DFT (r2SCAN) predicts that MgAl(HPO4)(PO4)·2H2O (P2_1) has a density of states effective mass for electrons of 0.51 m0, an effective density of states in the conduction band at 300 K of 9.1e+18 per cm³, an energy offset of the second conduction band from the first of 1.67 eV, a hole effective mass m_h* of 16 m0, a m*_DOS,h of 17 m0 and a N_v at 300 K of 1.7e+21 per cm³.

r2SCAN+rVV10 predicts that SnAg2BaTeS3 (P1) has a density of states effective mass for electrons of 0.31 m0, an effective density of states in the conduction band at 300 K of 4.2e+18 per cm³, an energy offset of the second conduction band from the first of 1.17 eV, a hole effective mass m_h* of 0.47 m0, a m*_DOS,h of 0.50 m0 and a N_v at 300 K of 8.9e+18 per cm³.

DFT (r2SCAN) gives Rb2TlCd2F7 (I4/mmm) a density of states effective mass for electrons of 0.62 m0, an effective density of states in the conduction band at 300 K of 1.2e+19 per cm³, an energy offset of the second conduction band from the first of 0.68 eV, a hole effective mass m_h* of 1.9 m0, a m*_DOS,h of 6.9 m0 and a N_v at 300 K of 4.5e+20 per cm³.

r2SCAN+rVV10 gives Ba6P3N (R-3) a density of states effective mass for electrons of 0.34 m0, an effective density of states in the conduction band at 300 K of 5e+18 per cm³, an energy offset of the second conduction band from the first of 0.37 eV, a hole effective mass m_h* of 13 m0, a m*_DOS,h of 10 m0 and a N_v at 300 K of 8e+20 per cm³.